First-principles data

Task: estimate the r2SCAN+rVV10 result for ZrO2 in the tetragonal P42/nmc structure with Sc replacing 6.25% of the cations and H replacing 3.12% of the anions (zero stress, one Zr30Sc2O62H2 special quasirandom structure (SQS)).
Answer: mean Born effective charge of Sc 3.97 e, mean Born effective charge of Zr 5.43 e, mean Born effective charge of O -2.72 e and mean Born effective charge of H -0.98 e

Q: What does r2SCAN+rVV10 give for tetragonal P42/nmc HfO2 with Sc and Mo substituting 6.25% and 3.12% of the cations, respectively (zero stress, one Hf29Sc2MoO64 special quasirandom structure (SQS))?
A: The mean Born effective charge of Sc is 4.03 e, the mean Born effective charge of Hf is 5.29 e, the mean Born effective charge of Mo is 5.83 e and the mean Born effective charge of O is -2.62 e.